Calculated properties

Within r²SCAN+rVV10, orthorhombic LaAsTe(001) on orthorhombic Ba5Sb4(001) is found to have an ideal work of separation of 0.978 J m⁻², a shortest interatomic distance across the interface of 3.17 Å and an interfacial dipole energy of 1.46 eV.

Within r²SCAN+rVV10, orthorhombic Cu2GeTe3(010) on tetragonal Ba3In2O6(001) (remark: this method failed a lab check: work of separation) is found to have an ideal work of separation of 0.415 J m⁻².

Within r²SCAN+rVV10, tetragonal InGaP2(100) [zincblende (110)] on orthorhombic SrSnO3(001) is found to have an ideal work of separation of 1.60 J m⁻², a shortest interatomic distance across the interface of 1.61 Å and an interfacial dipole energy of 0.419 eV.

P-6m2 TaN(10-10) on Fm-3m Al(111) was studied in r²SCAN+rVV10, where its ideal work of separation equals 1.75 J m⁻², its shortest interatomic distance across the interface equals 1.90 Å and its junction contact potential equals 1.37 eV.